Simulation summary

formula & case & theory & remark & quadrupole coupling C_Q of ⁶⁷Zn [MHz] \\
\hline
amorphous InGaZnO₄ with a low mass density of 4.75 g cm⁻³ & Zn atom (bonded to 4 O; 3.97 Å from the defect) at an O vacancy (charge +2; the missing O was bonded to 1 In and 2 Ga; nearest metals In at 2.5 Å, Ga at 2.6 Å, Ga at 2.8 Å, Zn at 3.3 Å and Zn at 3.3 Å) & HSE06 on r2SCAN geometries & such values missed their lab check; a learned potential made the glass & 25.9 \\